Compound & Space group & Case & Functional & Remark & Result \\
\hline
β-Si$_{3}$N$_{4}$(0001) with 6.0 NH$_{2}$/nm² and 6.0 NH/nm² & - & band of the umbrella of CH3 bonded to O (2 modes per cell) at the reacting site after the step N-H* + SiPh(OMe)3 → N-SiPh(OMe)2* + MeOH, cell covering 1.5 square nanometres & rev-vdW-DF2 & not checked against measurements; the product may have lower forms & absolute IR intensity A per cell (E-field perpendicular to the surface) 1.3 km/mol \\
HfZrO$_{4}$ & Pc & (La$_{\mathrm{Zr}}$ + Al$_{\mathrm{Zr}}$) complex, polar orthorhombic phase, Hf and Zr in alternate (001) planes, charge -1, spin 1/2, about C1 symmetry, nucleus: Hf with 7 O at 2.05 to 2.21 Å, 2.21 Å from the atom with the most spin & PBEsol on HSE06 geometries & this charge is never the stable one & ∫(ρ↑ − ρ↓) dV over the atom's Voronoi cell -0.008 electrons \\
intermediate II of the aqueous-phase hydrolysis of Si–O in SiF$_{3}$–OSi(OH)$_{3}$ (SiO$_{2}$ cluster) & - & 4 further explicit waters, in pure water, associative path; at this point: adduct & ωB97M-V/SMD//B3LYP-D4 & - & Wiberg bond order (WBO) of the silicon–oxygen bond to the leaving group 0.68; IAO atomic charge at the Si centre 2.01 e; IAO charge on the leaving O -1.02 e \\
m-HfO$_{2}$ & - & (W$_{\mathrm{Hf}}$ + La$_{\mathrm{Hf}}$) complex, charge 0, spin 1/2, about C1 symmetry, nucleus: Hf with 7 O at 2.04 to 2.22 Å, 3.38 Å from the atom with the most spin & PBEsol on HSE06 geometries & hardly checked against measurements for such a metal; the isotropic part lacks core polarization & ¹⁷⁷Hf isotropic hyperfine parameter a$_{iso}$ 30.3 MHz; dipolar ¹⁷⁷Hf hyperfine coupling constant T (A∥ = a$_{iso}$ + 2T) 0.95 MHz \\
α-quartz SiO$_{2}$(0001) with 9.7 geminal silanols per nm², F-substituted at 9.7 OH sites per nm² & - & one impact of a neutral 50 eV Ar atom, normal-incidence trajectory, lateral offset 1.19 Å from F (1.3 Å above top) and 1.39 Å from Si (at top), T = 0 K, depths from the top host atom (positive into the slab) & r2SCAN molecular dynamics & one trajectory, not a mean & increase in potential energy at t = 378.8 fs 16.30 eV; increase in potential energy at t = 420.4 fs 14.83 eV \\
a-Al$_{2}$O$_{3}$ on a-SiO$_{2}$ & - & Si atom (bonded to 4 O at 1.61 to 1.66 Å; bonded to the added O; 1.7 Å into the amorphous SiO2 from the interface) at interstitial O (charge -2; 0.4 Å into the amorphous SiO2 from the interface) in a stack & HSE06 ΔSCF & atoms' shifts narrowly missed their lab check; one small model of the interface; includes a wider rearrangement of the stack; atoms move off their sites; a lower structure may be missing; the frozen core made Si's shifts 12% too large in test molecules & Si 2p BE shift (reference: mean peak position inside the amorphous SiO$_{2}$, defect absent) -1.56 eV \\
a-Al$_{2}$O$_{3}$ on a-InGaZn$_{4}$O$_{7}$ & - & In atom (bonded to 5 O at 2.06 to 2.19 Å; 2.3 Å from the defect's centre; 2.1 Å into the amorphous InGaZn4O7 from the interface) at an O vacancy (charge 0; 1.4 Å into the amorphous InGaZn4O7 from the interface) in a stack & HSE06 hybrid DFT & one small model of the interface & q_In (IAO, ground state) 1.03 e \\
intermediate minimum on the potential energy surface for the gas-phase ligand exchange TaF$_{5}$ + Ga(CH$_{3}$)$_{3}$ → Ta(CH$_{3}$)F$_{4}$ + Ga(CH$_{3}$)$_{2}$F & - & spin multiplicity 1, containing both the breaking and the forming bonds & ωB97X-D3(BJ) & - & Ga–F separation for the bond created by the reaction 2.02 Å; MBO of the Ga–F bond that forms in the reaction 0.34 \\